Computed values

An O atom (bonded to 1 In, 2 Ga and 1 Zn; 3.41 Å from the defect) at interstitial H (charge +1; as a hydroxyl; nearest metals Zn at 2.5 Å, In at 2.6 Å, Zn at 2.6 Å, Ga at 2.7 Å and Zn at 2.9 Å) in InGaZnO4 in a low-density amorphous state at 5.53 g/cm³ was studied in r²SCAN (remark: such values missed their lab check; a learned potential made the glass; the structure isn't a minimum in HSE06; includes a lasting rearrangement of the glass), where its ¹⁷O quadrupolar coupling constant C_Q equals 2.07 MHz and its EFG asymmetry parameter η equals 0.27.